DFT results

Crystal & Symmetry & System & Theory & Result \\
\hline
monoclinic TiHfGeSi$_{3}$ & C2 & (100) facet, 8.7 Å film & MACE-MPA-0 (machine-learned potential) & surface energy 1.60 J m-2 \\
monoclinic InGaYN$_{3}$ & Cm & - & DFT (LDA) & formation enthalpy -0.89 eV/atom \\